First-principles data

| Formula | Space group | Case | Theory | Remark | Result |
|---|---|---|---|---|---|
| ordered TaW$_{0.5}$Mo$_{2.5}$ | I4/mmm, no. 139 | - | PET-MAD-S 1.6 (machine-learned potential) | - | lowest optical phonon at the zone centre (negative if imaginary) 107.0 cm⁻¹ |
| CBrN | Imm2, no. 44 | - | r2SCAN+D3(BJ) | - | hole mass (harmonic mean over directions) 1.486 m_e |
| Be$_5$Fe | F$\bar{4}$3m, no. 216 | - | optB88-vdW+SOC | - | magnetic moment 0.22 μB per atom |
| Ba$_2$YInAg$_2$S$_2$Se$_4$ | C2/m, no. 12 | - | optB88-vdW | - | electron effective mass 0.18 electron masses |
| L12 Ni$_3$Ge | - | - | rVV10 | - | bulk modulus 182 GPa |
| CaCuOTe | P4/nmm, no. 129 | - | DFT-LDA | doubtful | density of states within about 0.2 eV of the Fermi level 0.749 states/eV per atom |
| C7H6ClN3O4S2 | P1 | +0.5% biaxial strain in the (001) plane | r2SCAN+D3(BJ) | - | energy relative to the unstrained cell -0.054 meV/atom; mean in-plane stress, positive in tension 0.160 GPa |
| LaZnGa | P6$_3$/mmc, no. 194 | - | hybrid DFT (HSE06) | - | calculated band gap 0.00 eV |
| SrRh2O6 | P-31m | - | r2SCAN-L | - | magnetic moment 0.26 μB per atom |
| CaRuFeP$_2$ | I$\bar{4}$m2, no. 119 | - | DFT (r2SCAN) | - | density 5.603 g/cm³; mean distance to the nearest neighbour 2.427 Å; lattice constant a 3.929 Å; lattice constant c 9.940 Å; mean distance from the Ca site to its 16 nearest neighbours 3.133 Å |
| VFe$_2$Pt$_2$ | C2/m, no. 12 | +2% [010] uniaxial strain | r2SCAN-L | doubtful | density of states within about 0.2 eV of the Fermi level 0.837 states/eV per atom; spin polarisation near the Fermi level -22.39 %; largest spin moment on one atom 2.733 μB |
| ZrTeSe | P1, no. 1 | P1 ordered phase, 67% dissimilar pairs | hybrid DFT (HSE06) | - | density of states within about 0.4 eV of the Fermi level 0.237 states/eV per atom |
| Sr$_2$IrInO$_6$ | C2/m, no. 12 | ε$_{biax}$ = -0.75% in the (001) plane | DFT (PBEsol) | - | calculated band gap 0.00 eV |
| manganese(II) telluride | I$\bar{4}$m2, no. 119 | - | DFT (r2SCAN) | - | magnetic moment 0.00 μB per atom |
| Au6Sn5 | C2/c | on the lattice of Cu6Sn5 | DFT (PBEsol) | - | calculated band gap 0.00 eV |
| C$_2$Cl$_4$N$_3$P | Cmcm, no. 63 | under 4 GPa | GW (G0W0 from HSE06) | - | calculated band gap 5.92 eV |